Q: What does rev-vdW-DF2 give for the reaction AlH2(CH2CHCH2)* → AlH2* + CH2CHCH2* on Al/Rh-terminated RhAl(110) (remark: this method puts whole depositions too far uphill)?
A: The energy of reaction with all species adsorbed separately is -0.17 eV.

Task: estimate the r2SCAN+rVV10//rev-vdW-DF2 result for the reaction Ru(CH3NC(CH3)NCH2)* → Ru* + CH3NC(CH3)NCH2* on Ru/Si-terminated CsCl-type RuSi(110) (remark: this method puts whole depositions too far uphill).
Answer: energy of reaction with all species adsorbed separately 0.65 eV

Q: What does ωB97M-V//r2SCAN+rVV10 give for the reaction Si2H6 → SiH2(SiH3)* + H* (opening one of the surface's Si-Si bonds) on 2×1-reconstructed Si(100) with both atoms of each dimer terminated by one H apiece (simulation cell cross-section 1.18 nm²) (remark: not checked against measurements)?
A: The energy of the adsorbed products relative to the separated reactants is -0.45 eV.

Q: What does optB88-vdW//r2SCAN+rVV10 give for the reaction Ru(EtCp)(dmpd) → C14H19Ru* + H* (by C-H scission; Ru(EtCp)(dmpd) = (2,4-dimethylpentadienyl)(ethylcyclopentadienyl)ruthenium) at a full inhibitor layer of butanethiol (bound by BuSH → C4H9S* + ½ H2; 5.7 per nm²), less one molecule per cell, on clean Ru(0001) (simulation cell cross-section 1.57 nm²) (remark: not checked against measurements)?
A: The energy of the adsorbed products relative to the separated reactants is 1.57 eV.

Q: What does optB88-vdW//r2SCAN+rVV10 give for the reaction [C4H9S]* + MoCl5 → Cl* + [C4H9S]MoCl4 at a full inhibitor layer of butanethiol (bound by BuSH + OH* → C4H9S* + H2O; 2.7 per nm²), less one molecule per cell, on amorphous TiO2 with 4.1 OH/nm² (simulation cell cross-section 1.46 nm²) (remark: not checked against measurements; in the adsorbed product the ligand only bridges to the surface; one patch of a glass that a learned potential made)?
A: The energy of the adsorbed products relative to the separated reactants is -1.38 eV.

Q: What does rev-vdW-DF2//r2SCAN+rVV10 give for the reaction H* + H* → H2(g) (recombinative desorption) at two neighbouring top atoms (Ga-H and Ga-H) on H-covered GaN(0001), with one Si atom in the nearest like top site that isn't bonded to the site (H on three top atoms in four, 1.05 nm² cell) (remark: not checked against measurements; its electronic state is in doubt)?
A: The reaction energy to the separated products is 2.03 eV and the desorption energy of the gaseous product is 0.28 eV.

Q: What does optB88-vdW//rev-vdW-DF2 give for MoO2F(a) → MoO2(a) + F(a) on the Mo(111) facet (remark: this method puts whole depositions too far uphill)?
A: The energy of reaction with all species adsorbed separately is 0.19 eV.

Q: What does RPBE//r2SCAN+rVV10 give for the reaction OH* + BuSH → SBu* + H2O (BuSH = butanethiol) on TiN(111) + 1 ML O (next-layer N sites) + 1/3 ML H (on O) (simulation cell cross-section 0.93 nm²) (remark: not checked against measurements; the gaseous product is hardly bound there)?
A: The energy of the adsorbed products relative to the separated reactants is 0.96 eV.

Task: estimate the rev-vdW-DF2 result for the surface dissociation step CH3CHCH2* + * → CH3CHCH* + H* on Al/Sc-terminated Al3Sc(111) (remark: not checked against measurements).
Answer: energy of reaction with all species adsorbed separately 0.09 eV

Task: estimate the rev-vdW-DF2//r2SCAN+rVV10 result for the reaction MoCl5 → MoCl4* + Cl* (opening one of the surface's Si-O bonds) on amorphous SiO2 with 4.1 F per nm² (1.45 nm² cell) (remark: not checked against measurements; one patch of a glass that a learned potential made; the slab has a lower form).
Answer: energy of the adsorbed products relative to the separated reactants -0.38 eV

Q: What does r2SCAN+rVV10 give for the reaction SiH3(NSi2H6) → SiH2(NSi2H6)* + H* at a full inhibitor layer of aniline (bound by aniline → C6H6N* + ½ H2; 2.0 per nm²) on clean W(110) (simulation cell cross-section 1.48 nm²) (remark: not checked against measurements; other bonds change too)?
A: The energy of the adsorbed products relative to the separated reactants is -4.18 eV.

Q: What does optB88-vdW//rev-vdW-DF2 give for the reaction AlH2F* → AlHF* + H* on Al-terminated γ-TiAl(110) (remark: this method puts whole depositions too far uphill; a bond is so stretched that an adsorbate may be little more than its pieces)?
A: The energy of reaction with all species adsorbed separately is -0.36 eV.

Q: What does r2SCAN+rVV10//rev-vdW-DF2 give for the H-elimination step SiH2N(C(CH3)(NCH3))(CH3)(ad) → SiHN(C(CH3)(NCH3))(CH3)(ad) + H(ad) on the Co/Si termination of CoSi(100) (remark: not checked against measurements; the slab's lower magnetic state isn't used)?
A: The energy of reaction with all species adsorbed separately is 0.24 eV.

Q: What does optB88-vdW//rev-vdW-DF2 give for surface decomposition of CH2CH* to C2H2* + H* on the Si termination of TaSi2(10-12) (remark: not checked against measurements)?
A: The energy of reaction with all species adsorbed separately is -0.08 eV.

Task: estimate the rev-vdW-DF2 result for cleavage of CCHCHCHC* into CHCHCHC* and adsorbed carbon on θ-CuAl2(001) terminated by Al (remark: not checked against measurements).
Answer: energy of reaction with all species adsorbed separately 0.67 eV

Task: estimate the optB88-vdW//rev-vdW-DF2 result for the reaction Ir(MeCp)(chd)* + H* → Ir(chd)* + MeCpH* on Ir(111) (MeCpH: 1-methylcyclopentadiene, chd: 1,3-cyclohexadiene) (remark: this method puts whole depositions too far uphill).
Answer: energy of reaction with all species adsorbed separately -2.50 eV

Task: estimate the optB88-vdW//rev-vdW-DF2 result for scission of SiCl3F* into SiCl3* and F* on the (100) face of the δ phase of Ni2Si terminated by Ni (axes b < a < c) (remark: not checked against measurements).
Answer: energy of reaction with all species adsorbed separately -0.26 eV

Q: What does r2SCAN+rVV10 give for the reaction Si-N + HBr → Si-Br + H-N of one molecule with one Si-N bond in amorphous Si2N2O (at one 1.73 Å bond picked for a low transition state, with the attacked Si bonded to 1 O and 3 N, and the leaving N to 3 Si at angles of 93° and 156° to the bond) (remark: this method missed its lab check on reaction energies; a learned potential made the glass; the attacked bond doesn't fully break)?
A: The net reaction energy E_rxn (reference: molecule in vacuum and empty glass matrix, negative values favorable) is 0.29 eV.

Q: What does optB88-vdW//rev-vdW-DF2 give for the reaction chain-C6* → CCCCC* + C* on Si-terminated tetragonal MoSi2(112) (chain-C6: a chain of bare carbon atoms) (remark: not checked against measurements; the surface itself rearranges)?
A: The energy of reaction with all species adsorbed separately is 0.79 eV.

Q: What does RPBE//rev-vdW-DF2 give for Br loss from TaNBr3* to give TaNBr2* and Br* on the N-terminated (10-11) facet of epsilon-TaN (remark: this method puts whole depositions too far uphill)?
A: The energy of reaction with all species adsorbed separately is -0.63 eV.

Q: What does RPBE//rev-vdW-DF2 give for SiH4_ads + Cl_ads → SiH3_ads + HCl_ads over MnP-type RhSi(011) with Si termination (cell axes b < a < c) (remark: not checked against measurements)?
A: The energy of reaction with all species adsorbed separately is 0.38 eV.

Q: What does rev-vdW-DF2 give for the reaction Al(N(CH3)2)(Me-amd)* → Al(N(CH3)2)* + Me-amd* on Al-terminated RuAl(100) (Me-amd: N,N'-dimethylacetamidinate) (remark: this method puts whole depositions too far uphill)?
A: The energy of reaction with all species adsorbed separately is -0.18 eV.

Q: What does r2SCAN+rVV10//rev-vdW-DF2 give for the reaction HMe-amd* → Me-amd* + H* on Al/Co-terminated CoAl(110) (HMe-amd: N,N'-dimethylacetamidine, Me-amd: N,N'-dimethylacetamidinate) (remark: not checked against measurements; the slab's lower magnetic state isn't used)?
A: The energy of reaction with all species adsorbed separately is -0.63 eV.

Task: estimate the RPBE//r2SCAN+rVV10 result for the etch step *Mg + *OH + HCl(g) → *Mg-Cl + H2O(g) (HCl turning OH into H2O; once the site has reacted with 1 HCl) on adsorbate-free MgO(100) (supercell cross-section 1.41 nm²) (remark: not checked against measurements; other bonds change too).
Answer: reaction energy from separated reactants to separated products at the most favorable site found 0.41 eV